Compound; Space group; Functional; Result
GaCu₅Zr; P4/mmm; DFT (r2SCAN); energy of formation 0.12 eV per atom
BiSeO; I4/mmm; PET-OMAD-S (machine-learned potential); volume 20.3 Å³ per atom
In₂K₂SiGe₃O₁₂; P1; DFT (r2SCAN); "lattice constant a 5.574 Å; lattice constant b 6.957 Å; lattice constant c 7.024 Å; density 4.715 g/cm³; mean distance to the nearest neighbour 1.842 Å"
Co₂LaGe₂; I4/mmm; DFT (PBEsol); volume 16.5 Å³ per atom